Calculated properties

Compound, Symmetry, System, Method, Remark, Result
Pd3Ni3GeSi2, #143, "point defect As_Si (next to 3 Ni and 6 Pd), substitution level 1/6", PBE, -, average DOS within approximately ±0.4 eV of the Fermi level 0.263 states/eV per atom
ordered Sn0.5Ge4Si1.5Pb, #8, -, PBE, doubtful, average DOS within approximately ±0.4 eV of the Fermi level 0.116 states/eV per atom
Hf2TiVO8, C222, -, LDA, doubtful, average DOS within approximately ±0.4 eV of the Fermi level 0.276 states/eV per atom; spin polarization P close to the Fermi level 85.53 %
TaSiC2, P63mc, "Fe substituting for Si, 1 in 8", rSCAN, -, average DOS within approximately ±0.4 eV of the Fermi level 0.283 states/eV per atom; spin polarization P close to the Fermi level -7.53 %; net magnetic moment of the simulation cell (spin only) 3.95 μ_B; largest on-site spin moment 3.069 μ_B